1. Ba2ZnGa3 (Fmmm): r2SCAN NN Ga–Ga separation 2.53 Å, nearest-neighbour Zn–Ga distance 2.55 Å, nearest-neighbour Ba–Zn distance 3.59 Å
2. LaAuO (R-3m): r2SCAN nearest-neighbour La–O distance 2.40 Å, NN Au–Au separation 2.78 Å
3. Co$_{4}$MgB$_{4}$ (P4$_{2}$/nmc, No. 137): r2SCAN NN B–B separation 1.76 Å, nearest-neighbour Co–B distance 1.99 Å, nearest-neighbour Mg–Co distance 2.66 Å
4. Pb$_{3}$Li$_{2}$Cl$_{8}$ (C2/m, No. 12): r2SCAN+rVV10 nearest-neighbour Li–Cl distance 2.37 Å, nearest-neighbour Pb–Cl distance 2.84 Å